Computed values

Task: estimate the r²SCAN-L result for the (100) facet of KZrF5 [Immm, no. 71] (10.4 Å film) (remark: doubtful: it includes the strain energy of another functional's geometry).
Answer: surface energy 0.34 J/m²

Task: estimate the r2SCAN result for InGeI3 [Cmcm, no. 63].
Answer: hole mass (harmonic mean over directions) 0.752 m_e